First-principles data

PbPtSr (P2_13), (001) in-plane biaxial strain of +3%, no out-of-plane cell relaxation / r²SCAN / computed band gap: 0.00 eV
La2O6SnSr (R3), under biaxial strain of +2% in the (0001) plane / DD-PBE0 / computed band gap: 5.46 eV
α-SeSn (Pnma) / HSEsol / computed band gap: 0.91 eV; vs expt.: band gap 0.9 eV (approximate)
Ge3Se5Sn3Te (P4mm), under biaxial strain of -0.8% in the (001) plane / SOGGA11 / computed band gap: 0.00 eV
AsCaHMn (P4/nmm), external pressure of 5 GPa / PBEsol+DMFT / computed band gap: 0.00 eV
HgLi2S2Se2Si (Fmm2) / r2SCAN+D3(BJ) / computed band gap: 1.72 eV
InSiTe3 (P-31m), +4.5% [11-20]/[1-100] shear strain / HSE06+D3(BJ) / computed band gap: 0.86 eV
Co3MnNi12 (P4/mmm) / HSE / computed band gap: 0.00 eV